First-principles data

Be1 S2 Se2 Zn3 [R3m], (112̄0) surface, 9.5 Å film / HSE06 / ionisation energy 6.53 eV
Cu1 La1 Pd1 Y1 [F4̄3m] / r2SCAN / near-Fermi-level density of states (DOS, window half-width ≈ 0.2 eV) 0.728 states/eV per atom
Al3 As2 In1 P2 [Amm2], neutral As vacancy (V(As)) (next to 4 Al), 32-atom cell / rVV10 / total magnetization of the cell 0.999 Bohr magnetons / largest on-site spin moment 0.063 Bohr magnetons
Ba2 Co1 N2 [C2/m] / r2SCAN / magnetic moment per atom 0.24 μB per atom
Ag1 Cu1 Mg1 [P4/nmm], (100) surface, 7.6 Å film / r2SCAN / mean nearest-neighbour distance 2.639 Å / slab thickness between the outermost nuclei 6.451 Å / smallest interatomic separation 2.439 Å
Hf2 S5 Se1 Ti1 [Cm], free-standing 2D crystal, 3 layers / LDA / ionisation energy 6.10 eV
TiNi7 [P-6m2] / PBEsol / a-axis lattice constant 4.977 Å / c-axis lattice parameter 4.037 Å
CaCO3-IIIb [P-1], neutral Ca vacancy (8-fold site), 40-atom cell, from the pure elements / PBEsol (remark: doubtful: this method may have relaxed the cell to another structure than the given one) / ΔEf 9.74 eV
Hf1 Si3 Ta4 [I4/mcm], (100) surface, 10.0 Å film / PBEsol / near-Fermi-level density of states (DOS, window half-width ≈ 0.2 eV) 0.688 states/eV per atom
Cu2 F8 Mg1 [I422], Zn incorporated on the Cu sublattice (Zn(Cu)), 1 in 8 / HSE06 / calculated largest eigenvalue gap in the neighborhood of the Fermi level 2.163 eV / calculated energy gap between occupied and unoccupied states 2.163 eV / total magnetization of the cell 1 Bohr magnetons / largest on-site spin moment 0.301 Bohr magnetons
La1 O1 Sn1 [P4/nmm] / r2SCAN / a-axis lattice constant 4.082 Å / c-axis lattice parameter 8.445 Å
Ba1 Ca2 Mg1 [P4/mmm], Zn incorporated on the Mg sublattice (Zn(Mg)), 1 in 8 / PBEsol / near-Fermi-level density of states (DOS, window half-width ≈ 0.4 eV) 1.250 states/eV per atom